Computed values

formula & symmetry & system & method & remark & result \\
\hline
Al2Ba3Si2 & Immm & (010)-oriented surface, film 7.7 angstroms in thickness & DFT (PBE) & - & WF 3.12 eV \\
ordered Ge0.4Si0.6 & C2/m & - & AM05 & doubtful: it includes the strain energy of another functional's geometry & enthalpy of formation 0.02 eV per atom \\
Al3AsIn2Sb4 & Cm & neutral Sb on the Al site (site 1 of 3), relative to the pure elements, supercell of 30 atoms & DFT (PBE) & - & E_f 1.57 eV \\
ordered In0.6Al0.4As & Imm2 & (100)-oriented surface, film 6.3 angstroms in thickness & PBE+D3 & - & ionisation energy 5.07 eV \\